Simulation summary

Crystal  Symmetry  Method  Remark  E_form [eV/atom]  measured
Nb-Ru-Ag-Al compound NbRuAgAl  #216  GGA-PBEsol  doubtful: it includes the strain energy of another functional's geometry  -0.09  -
Mo3FeN4  P2/m  SevenNet-0 (machine-learned potential)  -  -0.40  -
Mg3CdF8  Amm2  GGA-PBE  doubtful: it includes the strain energy of another functional's geometry  -3.14  -
V-Co-Cu compound V₆CoCu  #187  GGA-PBE  -  0.15  -
lanthanum copper chromium oxide (La₄CuCrO₈)  #123  PBE+U  -  -3.19  -
niobium pentoxide  #65  r²SCAN  doubtful: it includes the strain energy of another functional's geometry  -2.92  Nb2O5 (high-temperature form, P2/m): formation enthalpy = -454 kcal/mol (298 K)
FeNbO4  Cmmm  GGA-PBE  doubtful: it includes the strain energy of another functional's geometry  -2.02  -
La-Mn-Ni compound LaMn₂Ni₃  #191  revPBE  doubtful: it includes the strain energy of another functional's geometry  -0.14  -
BC₂O  #17  PW91  -  -0.03  -
Pb₅SnS₃Se₃  #8  PET-MAD-S 1.6 (machine-learned potential)  -  -0.64  -
HfMoC2  P4/mmm  PET-OMat-S (machine-learned potential)  -  -0.43  -
Hf2ZrTiO8  P-42m  GGA-PBEsol  doubtful: it includes the strain energy of another functional's geometry  -3.42  -
yttrium hafnium tantalum oxide (YHf₂TaO₈)  #82  GGA-PBEsol  -  -3.46  -
technetium mononitride  #194  vdW-DF2  -  -0.03  -
wolframite-type scandium tantalate  -  LAK  doubtful: it includes the strain energy of another functional's geometry  -3.58  -
Hg₂SbCl  #160  GGA-PBE  -  -0.21  -
aluminum tantalate  #115  GGA-PBE  doubtful: it includes the strain energy of another functional's geometry  -2.78  -
titanium vanadium carbide (TiVC₂)  #166  GGA-PBEsol  -  -0.71  -
ordered In₀.₄Ga₀.₆P  #160  r²SCAN  -  -0.42  -
manganese nickel palladium antimonide (Mn₂NiPdSb₂)  #160  RPBE  doubtful: it includes the strain energy of another functional's geometry  -0.24  -
lanthanum bismuth scandium oxide (LaBiSc₂O₆)  #121  GGA-PBE  doubtful: it includes the strain energy of another functional's geometry  -2.84  -
SnHgS2  P-6m2  LDA  doubtful: it includes the strain energy of another functional's geometry  -0.14  -
CaMgCo2Al8  Cmmm  GGA-PBEsol  doubtful: it includes the strain energy of another functional's geometry  -0.30  -
Sr-Fe-Sn-Bi compound SrFeSnBi  #139  r²SCAN  doubtful: it includes the strain energy of another functional's geometry  -0.17  -
sodium manganese indium selenide (NaMn₂InSe₄)  #121  SevenNet-l3i5 (machine-learned potential)  -  -0.61  -
scandium aluminum gallium oxide (ScAl₂GaO₆)  #146  rSCAN  doubtful: it includes the strain energy of another functional's geometry  -3.10  -
YAlTaNbO₈  #3  GGA-PBEsol  -  -3.09  -
InSbOF₅  #12  GGA-PBEsol  -  -2.09  -
AsAlO₃  #160  r²SCAN  doubtful: it includes the strain energy of another functional's geometry  -2.23  -
ordered Ge₀.₈₇₅Si₀.₁₂₅  #38  GGA-PBE  -  0.01  -
Ge₁₁C  #8  r²SCAN  -  0.20  -
Suzuki-type Li₆MgCl₈  -  MACE-MPA-0 (machine-learned potential)  -  -1.93  -